At the r²SCAN shifted to the HSE06 gap level, RbLi2(OH)3 (#11) shows an energy at which direct absorption first reaches 1 per micrometre of 6.46 eV, a calculated absorption onset relative to the band gap of 0.06 eV, an energy at which direct absorption first reaches 10 per micrometre of 7.35 eV, an absorption coefficient at 589 nm from direct transitions of 0.00 per μm and an ideal solar cell efficiency for a 0.5 μm thick absorber with direct absorption only of 0.0 %.

At the r²SCAN level, LaMg4Si2 (#136) shows a bulk modulus K of 60 GPa.